| compound | space group | system | theory | remark | work function Φ [eV] |
|---|---|---|---|---|---|
| GaAl3N3Sb | No. 156 | atomically thin sheet, N = 2 layers | r2SCAN+rVV10 | doubtful: the differences between the cells may be largely numerical noise or rounding | 4.70 |
| InSnBi | No. 107 | (100) surface plane, 9.0 Å thick | HSEsol | - | 4.10 |
| PdPt2NiGe2 | No. 156 | (11-20) surface plane, 6.0 Å thick | HISS | - | 4.87 |
| Zr2CrN3 | Immm | (010) surface, 9.0 Å film | HSE06 | - | 2.25 |
| CrPdP | - | (10-10)-cut slab, ≈11 Å thick, Cr → W substitution at the outermost Cr sites | rev-vdW-DF2 | - | 4.83 |
| Ti2NiP | P21/m | (100) surface, 9.1 Å film | PBEsol | - | 4.33 |
| TaNiSi | No. 166 | (11-20) surface plane, 3.9 Å thick | PBEsol | - | 4.46 |
| TiCo2Al | No. 44 | (100) surface plane, 9.2 Å thick | LDA | doubtful: a missing or small moment may come from starting with too little spin, or none | 4.63 |
| CoPt3Ni2 | No. 12 | (100) surface plane, 6.5 Å thick | PBEsol | - | 5.34 |
| Pd3S | Cmcm | (100) surface, 11.0 Å film | PBEsol | - | 4.27 |
| ZrNb2CN2 | P-3m1 | (10-10) surface, 5.5 Å film | PBEsol | - | 4.19 |
| HfZr4Zn5 | P4/mmm | (110) surface, 9.3 Å film | r2SCAN+SOC | - | 4.11 |
| Y3PtIn3Sn2 | No. 189 | (10-10) surface plane, 19.5 Å thick | r2SCAN+D3(BJ)-ATM | - | 3.42 |
| RhCo2Pt | No. 119 | (100) surface plane, 3.7 Å thick | r2SCAN | - | 4.79 |
| MgGa | P-6m2 | (11-20) surface, 4.7 Å film | HSE12 | doubtful | 3.98 |
| CoCuAl | No. 11 | (100) surface plane, 15.4 Å thick | PBEsol | - | 4.49 |